First-principles data

1. copper (Cu) (space group #225), (100) cleavage with Hf replacing Cu atoms at the fracture plane, 3.92 Hf per nm² or 1 per 4 primitive cells of the plane, neutral cell, cut between atomic planes 1.79 Å apart: PBEsol on rescaled r²SCAN geometries (remark: the same calculation in r2SCAN missed its lab check) relaxed ΔW_sep per Hf atom (bulk-to-surface E_seg, negative if embrittling) -0.06 eV, relative change in relaxed W_sep vs. the pure crystal -1.1 %